{"formula": "gaseous CoCp(CO)(CNMe)⁻", "case": "doublet, anion of: carbonyl(cyclopentadienyl)(methyl isocyanide)cobalt", "xc": "ωB97X-D3(BJ)", "net atomic charge of cobalt in the Hirshfeld scheme [e]": 0.00, "Hirshfeld partial charge on the cyclopentadienyl (Cp) ligand [e]": -0.46, "Hirshfeld partial charge on the carbonyl (CO) ligand [e]": -0.21, "Hirshfeld group charge of methyl isocyanide [e]": -0.33, "spin population (Hirshfeld) of the cobalt atom": 1.49, "total Hirshfeld spin population of the C5H5 fragment": 0.14}